First-principles data

compound	space group	case	functional	remark	result
cobalt disilicide	Fm-3m	interstitial oxygen, lowest-energy site, O referenced to gas-phase O2	PBEsol on rescaled r2SCAN geometries	not checked against measurements	energy of solution ΔE_sol (ZPE not included) -1.00 eV; dissolution energy with r2SCAN zero-point correction -0.97 eV
ruthenium aluminide	Pm-3m	ruthenium-site gallium	RPBE on r2SCAN geometries	not checked against measurements	solution energy of Ga relative to bulk Ga and bulk Ru 0.48 eV
Ta4N5	I4/m	interstitial antimony	RPBE on r2SCAN geometries	not checked against measurements; a lower, disordered structure isn't counted; a lower resting form isn't counted; it pushes an atom of Ta off its site	solution energy of Sb relative to bulk Sb 7.11 eV
GeO2 with an amorphous structure	-	one H2O molecule, site of lowest insertion energy in one supercell, nearest atom of the unperturbed glass 2.4 Å from its center, tightest contact H–O 1.77 Å	rev-vdW-DF2 on r2SCAN+rVV10 geometries	not checked against measurements; a learned potential made the glass	energy of solution from the gas phase (negative if energetically favourable) -0.81 eV
Al	Fm-3m	Ca on Al's site	RPBE on r2SCAN geometries	not checked against measurements	solution energy of Ca relative to bulk Ca 0.51 eV
non-crystalline SiO2 of normal mass density from a bond-switching simulation	-	one Cl2 molecule, site of lowest insertion energy in one supercell, nearest atom of the unperturbed glass 2.79 Å from its center, tightest contact Cl–O 3.02 Å	rev-vdW-DF2 on r2SCAN+rVV10 geometries	not checked against measurements; the glass is a bond-switching model	energy of solution from the gas phase (negative if energetically favourable) -0.17 eV
ruthenium(IV) oxide	P42/mnm	He bound to the O vacancy, He neighbors: 3 Ru + 1 O, incl. vacancy formation energy, μ(He) from He(g), μ(O) from elemental O	PBEsol on rescaled r2SCAN geometries	not checked against measurements; run without spin, though r2SCAN would give the crystal moments; it has a very soft mode at the vacancy, so its vibrations are rough	dissolution energy with r2SCAN zero-point correction 4.92 eV
diniobium nitride	P-31m	F bound to the N vacancy, most favorable of the nonequivalent N sites, F in 6-fold Nb coordination, counting the cost of creating the vacancy, chemical potentials of F from gaseous F2 and of N from its elemental phase	r2SCAN+rVV10 on rescaled r2SCAN geometries	not checked against measurements	energy of solution ΔE_sol (ZPE not included) 1.93 eV; dissolution energy with r2SCAN zero-point correction 1.94 eV
Mo	Im-3m	Ca on Mo's site	RPBE on r2SCAN geometries	not checked against measurements	solution energy of Ca relative to bulk Ca 2.78 eV
WN	Pm-3m	C trapped at a vacancy of N, C next to 4 W, including the vacancy's formation, C taken from CH4 with release of H2, removed N referred to the pure element	r2SCAN+rVV10 on rescaled r2SCAN geometries	not checked against measurements	energy of solution ΔE_sol (ZPE not included) 3.51 eV; dissolution energy with r2SCAN zero-point correction 2.97 eV
titanium diboride	P6/mmm	titanium-site chromium	RPBE on r2SCAN geometries	not checked against measurements; may not be converged with the cell's size	solution energy of Cr relative to bulk Cr and bulk Ti 2.48 eV
extra tungsten atom in CH2-bridged organosilicate glass (SiCOH) with a CH2 bridge fraction of 0.25	-	defect charge +3, E_F at mid-gap, mean over cells (lowest-energy site in each)	PBEsol on r2SCAN geometries	not checked against measurements; the glass is a bond-switching model	solution energy relative to bulk W 11.18 eV; formation energy with μ_W set to the energy of an isolated W atom 2.04 eV
hafnium carbide	Fm-3m	hafnium-site antimony, chemical potentials bounded by the elemental phases or spontaneous vacancy formation, competing compounds not considered	optB86b-vdW on r2SCAN geometries	not checked against measurements	heat of solution of bulk antimony at the Hf-rich limit 6.17 eV; heat of solution of bulk antimony at the C-rich limit 4.75 eV
hafnium nitride	Fm-3m	nitrogen-site gallium	r2SCAN	not checked against measurements	solution energy of Ga relative to bulk Ga and N2 6.82 eV
palladium silicide	P-62m	palladium-site cadmium, lowest-energy inequivalent site	optB86b-vdW on r2SCAN geometries	not checked against measurements	solution energy of Cd relative to bulk Cd and bulk Pd 1.05 eV
vanadium aluminum carbide	P63/mmc	aluminum-site chromium	r2SCAN	not checked against measurements	solution energy of Cr relative to bulk Cr and bulk Al 1.45 eV
ZrSiO4 with an amorphous structure	-	one Kr atom, site of lowest insertion energy in one supercell, nearest atom of the unperturbed glass 2.41 Å from its center, tightest contact Kr–O 2.69 Å	PBE0-D3(BJ) on r2SCAN+rVV10 geometries	not checked against measurements; a learned potential made the glass	energy of solution from the gas phase (negative if energetically favourable) 0.77 eV
single interstitial Mo atom in a-Hf2Si2O5N2	-	defect charge +5, E_F at mid-gap, mean over cells (lowest-energy site in each)	DD-PBE0 on r2SCAN geometries	not checked against measurements; a learned potential made the glass	formation energy with μ_Mo set to the energy of an isolated Mo atom -0.81 eV
iridium monosilicide	Pnma	iridium-site gallium	optB86b-vdW on r2SCAN geometries	not checked against measurements	solution energy of Ga relative to bulk Ga and bulk Ir 1.02 eV
RuSi	Pm-3m	interstitial Al	optB86b-vdW on r2SCAN geometries	not checked against measurements; it pushes an atom of Si off its site	solution energy of Al relative to bulk Al 5.37 eV
an extra Ni atom in amorphous MgSiO3	-	charge -1, Fermi level at mid-gap, mean over cells' lowest sites	HSE06 on r2SCAN geometries	not checked against measurements; a learned potential made the glass	formation energy with μ_Ni set to the energy of an isolated Ni atom -0.14 eV
tantalum	P42/mnm	interstitial hydrogen, lowest-energy site, H referenced to gas-phase H2	r2SCAN+rVV10 on rescaled r2SCAN geometries	-	energy of solution ΔE_sol (ZPE not included) -0.68 eV; dissolution energy with r2SCAN zero-point correction -0.59 eV
extra Ti atom in OSG (SiCOH) with a methyl group on every Si	-	charge state 0, averaged over the lowest-energy site in each cell	PBEsol on r2SCAN geometries	not checked against measurements; the glass is a bond-switching model; this method may prefer other sites	solution energy relative to bulk Ti 2.15 eV; formation energy with μ_Ti set to the energy of an isolated Ti atom -3.67 eV
ditungsten nitride	I41/amd	tungsten-site cobalt	r2SCAN	not checked against measurements; the host's order may not be its lowest; the ideal crystal is unstable in this method	solution energy of Co relative to bulk Co and bulk W -0.03 eV